When the (100) surface of Mg2Pd5Al (Pbam) (10.8 Å film) is calculated with r²SCAN, the mean nearest-neighbour distance is 2.570 Å, the geometric slab thickness excluding atomic radii is 9.865 Å and the closest atom–atom distance is 2.491 Å.
When the (110) surface of MgZrRuRh (F-43m) (8.9 Å film) is calculated with r²SCAN, the mean nearest-neighbour distance is 2.656 Å, the geometric slab thickness excluding atomic radii is 7.078 Å and the closest atom–atom distance is 2.630 Å.